Calculated properties

With r2SCAN+U, we obtain for a (10-10)-oriented La3MnGa5O14 surface (P321, #150) (O termination above La, from the bulk band edges) an ionization potential (IP) of 6.60 eV. With HSE06, we obtain for the (111) surface of Tm2O3 (Ia-3) (ending in 3 O over 3 O and 3 O, from the bulk band edges) (remark: 4f levels left out) an ionization potential (IP) of 7.08 eV. Calculations on a (10-10)-oriented BaGdZn3GaO7 surface (P6_3mc, #186) (a half-occupied layer of O termination above BaGdZn, from the bulk band edges) with r2SCAN yield an ionization potential (IP) of 5.44 eV. Calculations on a (001)-oriented SrCa(O2)2 surface (C2/m, #12) (O termination above Ca, from the bulk band edges) with HSE06 yield an ionization potential (IP) of 5.02 eV. With r2SCAN, we obtain for a (131)-oriented Ca5CuO6 surface (C2/m, #12) (Ca5CuO6 termination above Ca5CuO6, from the bulk band edges) an ionization potential (IP) of 3.73 eV. Calculations on a (0001)-oriented Ba3MgSb2O9 surface (P6_3/mmc, #194) (a half-occupied layer of Mg termination above BaO3, from the bulk band edges) with HSE06 yield an ionization potential (IP) of 5.60 eV. With HSE06, we obtain for the (001) surface of InWO4 (P21/c) (ending in O over O and InW, from the bulk band edges) an ionization potential (IP) of 4.99 eV. Calculations on the (10-11) surface of rhombohedral SbI3 (R-3) (ending in I over I and Sb, from the bulk band edges) with r2SCAN+rVV10 yield an ionization potential (IP) of 6.15 eV. With HSE06, we obtain for a (0001)-oriented BaNb2O3(PO4)2 surface (R-3c, #167) (a half-occupied layer of Ba termination above O, from the bulk band edges) an ionization potential (IP) of 6.20 eV. Calculations on a (100)-oriented SrCu2S2 surface (Pnma, #62) (Cu termination above Cu and S, from the bulk band edges) with HSE06 yield an ionization potential (IP) of 5.32 eV. Calculations on a (001)-oriented Sr2CoF6 surface (P2_1/c, #14) (F termination above Co, from the bulk band edges) with r2SCAN+U yield an ionization potential (IP) of 6.82 eV. With r2SCAN+rVV10, we obtain for the (10-12) surface of CdTe (P6422) (ending in CdTe over CdTe and CdTe, from the bulk band edges) an ionization potential (IP) of 5.51 eV. In experiments on CdTe (F-43m), the ionisation energy is 5.8 eV.